First-principles data

crystal	case	theory	remark	result
clean (110) surface of tungsten	reaction [S]* + ZrCl4 → Cl* + [S]ZrCl3* at a full inhibitor layer of butanethiol (bound by BuSH → C4H9* + S* + ½ H2; 2.7 per nm²), 1.48 nm² cell, gas at 10 Pa	transition-state theory on rev-vdW-DF2//r2SCAN+rVV10	not checked against measurements; no saddle was found; the product can fall back, so it assumes a further step that takes 1 s; the products lie above the transition state; with estimated vibrations	log10 of the net rate per site in s⁻¹ at 150 °C, for this reaction in the absence of competing ones -7.5; log10 of the net rate per site in s⁻¹ at 250 °C, for this reaction in the absence of competing ones -8.7; log10 of the net rate per site in s⁻¹ at 350 °C, for this reaction in the absence of competing ones -9.5
non-crystalline Si3N4 with 4.3 surface NH2 and 4.3 surface NH per square nanometer	reaction N-[C4H8O]* + Hf(MeCp)2Me(OMe) → N-Hf(MeCp)2(OMe)* + [C4H8O]Me* (Hf(MeCp)2Me(OMe) = methoxo(methyl)bis(methylcyclopentadienyl)hafnium) at a full inhibitor layer of butanal (bound by butanal → C4H8O*; 0.9 per nm²), 1.16 nm² cell, gas at 10 Pa	transition-state theory on optB88-vdW//r2SCAN+rVV10	not checked against measurements; a structure isn't fully relaxed; from a constrained structure, not a true saddle; its edge-sharing tetrahedra may be unusually reactive; one patch of a glass that a learned potential made; the final products' energy is unknown; the slab has a lower form; with estimated vibrations	log10 of the net rate per site in s⁻¹ at 150 °C, for this reaction in the absence of competing ones -42.6; log10 of the net rate per site in s⁻¹ at 250 °C, for this reaction in the absence of competing ones -34.6; log10 of the net rate per site in s⁻¹ at 350 °C, for this reaction in the absence of competing ones -29.8
amorphous TiO2 with 4.1×10¹⁴ OH/cm²	reaction O-H* + HfCl4 → O-HfCl3* + HCl at a full inhibitor layer of acetylacetone (enol) (bound by Hacac + OH* → C5H7O2* + H2O; 2.0 per nm²), 1.46 nm² cell, gas at 10 Pa	transition-state theory on ωB97M-V//r2SCAN+rVV10	not checked against measurements; one patch of a glass that a learned potential made; with estimated vibrations	log10 of the net rate per site in s⁻¹ at 150 °C, for this reaction in the absence of competing ones 2.8; log10 of the net rate per site in s⁻¹ at 250 °C, for this reaction in the absence of competing ones 4.0; log10 of the net rate per site in s⁻¹ at 350 °C, for this reaction in the absence of competing ones 4.1
amorphous SiO2 with 4.1×10¹⁴ OH/cm²	reaction [C8H10O2Si]H* + RuO4 → [C8H10O2Si]ORuO2(OH)* at a full inhibitor layer of trimethoxy(phenyl)silane (bound by SiPh(OMe)3 + H* → SiC8H11O2* + CH4O; 2.1 per nm²), 1.45 nm² cell, gas at 10 Pa	transition-state theory on rev-vdW-DF2//r2SCAN+rVV10	not checked against measurements; one patch of a glass that a learned potential made; the slab has a lower form; with estimated vibrations	log10 of the net rate per site in s⁻¹ at 150 °C, for this reaction in the absence of competing ones -3.9; log10 of the net rate per site in s⁻¹ at 250 °C, for this reaction in the absence of competing ones -3.2; log10 of the net rate per site in s⁻¹ at 350 °C, for this reaction in the absence of competing ones -3.0
bare (100) face of TiN	reaction Ru(EtCp)(dmpd) → Ru(dmpd)* + EtCp* (Ru(EtCp)(dmpd) = (2,4-dimethylpentadienyl)(ethylcyclopentadienyl)ruthenium), 1.16 nm² cell, gas at 10 Pa	transition-state theory on rev-vdW-DF2//r2SCAN+rVV10	this method missed its lab check on sticking probabilities; a higher saddle may lie on the way; a lower path may exist; crowded by its periodic images; the product can fall back, so it assumes a further step that takes 1 s; with estimated vibrations	log10 of the net rate per site in s⁻¹ at 150 °C, for this reaction in the absence of competing ones -8.2; log10 of the net rate per site in s⁻¹ at 250 °C, for this reaction in the absence of competing ones -9.0; log10 of the net rate per site in s⁻¹ at 350 °C, for this reaction in the absence of competing ones -9.8; log10 of the net rate per site in s⁻¹ at 450 °C, for this reaction in the absence of competing ones -10.3
Si(100)-(2×1), with one H on each dimer atom	reaction [C4H9O3P]H* + Ru(EtCp)2 → [C4H9O3P]Ru(EtCp)* + EtCpH (Ru(EtCp)2 = bis(ethylcyclopentadienyl)ruthenium) at a full inhibitor layer of butylphosphonic acid (bound by BuPO3H2 + H* → PC4H10O3* + H2; 5.1 per nm²), 1.18 nm² cell, gas at 10 Pa	transition-state theory on r2SCAN+rVV10	not checked against measurements; from a constrained structure, not a true saddle; the final products' energy is unknown; with estimated vibrations	log10 of the net rate per site in s⁻¹ at 150 °C, for this reaction in the absence of competing ones -76.3; log10 of the net rate per site in s⁻¹ at 250 °C, for this reaction in the absence of competing ones -62.4; log10 of the net rate per site in s⁻¹ at 350 °C, for this reaction in the absence of competing ones -52.9
clean (0001) surface of ruthenium	reaction Hf(MeCp)2Me(OMe) → C14H19HfO* + H* (by C-H scission; Hf(MeCp)2Me(OMe) = methoxo(methyl)bis(methylcyclopentadienyl)hafnium) at a full inhibitor layer of 3-hexyne (bound by hexyne → C6H9* + ½ H2; 3.2 per nm²), 1.57 nm² cell, gas at 10 Pa	transition-state theory on r2SCAN+rVV10	not checked against measurements; a product has no bond to the surface, and might desorb; assumes that the H is carried off; with estimated vibrations	log10 of the net rate per site in s⁻¹ at 150 °C, for this reaction in the absence of competing ones -18.2; log10 of the net rate per site in s⁻¹ at 250 °C, for this reaction in the absence of competing ones -15.6; log10 of the net rate per site in s⁻¹ at 350 °C, for this reaction in the absence of competing ones -13.8
amorphous Al2O3 with 7.2×10¹⁴ OH/cm²	reaction SiMe2Cl2 → SiMe2Cl* + Cl* (SiMe2Cl2 = dichlorodimethylsilane), 1.11 nm² cell, gas at 10 Pa	transition-state theory on ωB97M-V//r2SCAN+rVV10	r2SCAN+rVV10 missed its lab check on sticking probabilities; a lower path may exist; a product has no bond to the surface, and might desorb; one patch of a glass that a learned potential made; the product can fall back, so it assumes a further step that takes 1 s; the slab has a lower form; with estimated vibrations	log10 of the net rate per site in s⁻¹ at 150 °C, for this reaction in the absence of competing ones -4.9; log10 of the net rate per site in s⁻¹ at 250 °C, for this reaction in the absence of competing ones -4.1; log10 of the net rate per site in s⁻¹ at 350 °C, for this reaction in the absence of competing ones -3.6; log10 of the net rate per site in s⁻¹ at 450 °C, for this reaction in the absence of competing ones -4.0
amorphous HfO2 with 6.7×10¹⁴ OH/cm²	reaction [C2H5S]* + HfCp(NMe2)3 → NMe2* + [C2H5S]Hf(C5H5)(NMe2)2 (HfCp(NMe2)3 = (cyclopentadienyl)tris(dimethylamido)hafnium) at a full inhibitor layer of ethanethiol (bound by EtSH + OH* → C2H5S* + H2O; 3.3 per nm²), 1.19 nm² cell, gas at 10 Pa	transition-state theory on r2SCAN+rVV10	not checked against measurements; an unconfirmed saddle; one patch of a glass that a learned potential made; the separated products may be too high; with estimated vibrations	log10 of the net rate per site in s⁻¹ at 150 °C, for this reaction in the absence of competing ones -10.9; log10 of the net rate per site in s⁻¹ at 250 °C, for this reaction in the absence of competing ones -9.6; log10 of the net rate per site in s⁻¹ at 350 °C, for this reaction in the absence of competing ones -8.8
bare Mo(110)	reaction Mo(MeCp)(CO)2(NO) → O* + C8H7MoNO2* (Mo(MeCp)(CO)2(NO) = dicarbonyl(methylcyclopentadienyl)(nitrosyl)molybdenum) at a full inhibitor layer of (dimethylamino)trimethylsilane (bound by SiMe3(NMe2) → SiC5H14N* + ½ H2; 2.0 per nm²), 1.54 nm² cell, gas at 10 Pa	transition-state theory on r2SCAN+rVV10	not checked against measurements; from a constrained structure, not a true saddle; the inhibitors move aside, over an unknown barrier; the rate leaves out the wait in a deeper state, so may be far too fast; the top may be a constrained point on the way into the layer; with estimated vibrations	log10 of the net rate per site in s⁻¹ at 150 °C, for this reaction in the absence of competing ones -0.4; log10 of the net rate per site in s⁻¹ at 250 °C, for this reaction in the absence of competing ones -0.7; log10 of the net rate per site in s⁻¹ at 350 °C, for this reaction in the absence of competing ones -0.9
pristine C54-TiSi2(001)	reaction Ru(chd)(CO)3 → Ru(CO)3* + chd* (with further changes of bonds; Ru(chd)(CO)3 = tricarbonyl(1,3-cyclohexadiene)ruthenium), 1.57 nm² cell, gas at 10 Pa	transition-state theory on optB88-vdW//r2SCAN+rVV10	r2SCAN+rVV10 missed its lab check on sticking probabilities; a lower path may exist; includes a rearrangement of the surface; other bonds change too; the adsorbed molecule has a nearly broken bond; the product can fall back, so it assumes a further step that takes 1 s; the slab has a lower form	log10 of the net rate per site in s⁻¹ at 150 °C, for this reaction in the absence of competing ones -0.6; log10 of the net rate per site in s⁻¹ at 250 °C, for this reaction in the absence of competing ones 0.0; log10 of the net rate per site in s⁻¹ at 350 °C, for this reaction in the absence of competing ones 0.4; log10 of the net rate per site in s⁻¹ at 450 °C, for this reaction in the absence of competing ones 0.7
amorphous Ta2O5 with 4.7×10¹⁴ OH/cm²	reaction [C6H6N]* + MoCl5 → Cl* + [C6H6N]MoCl4 at a full inhibitor layer of aniline (bound by aniline + OH* → C6H6N* + H2O; 3.9 per nm²), less one molecule per cell,, 1.27 nm² cell, gas at 10 Pa	transition-state theory on HSE06-D3(BJ)//r2SCAN+rVV10	not checked against measurements; an unconfirmed saddle; in the adsorbed product the ligand only bridges to the surface; one patch of a glass that a learned potential made; the adsorbed precursor is ionized, so this holds only at about one per cell; the separated products may be too high; the slab has a lower form; with estimated vibrations	log10 of the net rate per site in s⁻¹ at 250 °C, for this reaction in the absence of competing ones 4.1; log10 of the net rate per site in s⁻¹ at 400 °C, for this reaction in the absence of competing ones 4.0; log10 of the net rate per site in s⁻¹ at 550 °C, for this reaction in the absence of competing ones 3.5
Cu2O(100) with a bridging OH density of 5.6 nm⁻², as a model of the native oxide on Cu	reaction O-H* + Ru(tmm)(CO)3 → O-Ru(CO)3(tmm·H)* (Ru(tmm)(CO)3 = tricarbonyl(trimethylenemethane)ruthenium) at a full inhibitor layer of 3-hexyne (bound by hexyne + H* → C6H11*; 2.8 per nm²), less one molecule per cell,, 1.43 nm² cell, gas at 10 Pa	transition-state theory on HSE06-D3(BJ)//r2SCAN+rVV10	not checked against measurements; the product can fall back, so it assumes a further step that takes 1 s; with estimated vibrations	log10 of the net rate per site in s⁻¹ at 150 °C, for this reaction in the absence of competing ones -20.2; log10 of the net rate per site in s⁻¹ at 250 °C, for this reaction in the absence of competing ones -19.0; log10 of the net rate per site in s⁻¹ at 350 °C, for this reaction in the absence of competing ones -18.2
amorphous WO3, OH coverage 4.1 nm⁻² (native WOx model)	reaction O-H* + Hf(NMe2)4 → O-Hf(NMe2)3* + HNMe2 (Hf(NMe2)4 = tetrakis(dimethylamido)hafnium) at a full inhibitor layer of trimethoxy(propyl)silane (bound by Si(nPr)(OMe)3 + H* → SiC5H13O2* + CH4O; 2.0 per nm²), 1.46 nm² cell, gas at 10 Pa	transition-state theory on rev-vdW-DF2//r2SCAN+rVV10	not checked against measurements; from a constrained structure, not a true saddle; its electronic state is in doubt; one patch of a glass that a learned potential made; with estimated vibrations	log10 of the net rate per site in s⁻¹ at 150 °C, for this reaction in the absence of competing ones -16.1; log10 of the net rate per site in s⁻¹ at 250 °C, for this reaction in the absence of competing ones -14.1; log10 of the net rate per site in s⁻¹ at 350 °C, for this reaction in the absence of competing ones -12.6